Calculated properties

## orthorhombic BaSrZn2O4 in Amm2
HSE06 results
remark: doubtful: the cell and its end members may not have kept one structure
ΔH_mix relative to BaZnO2 (Cmcm) and SrZnO2 (Cmcm): 9.736 meV/atom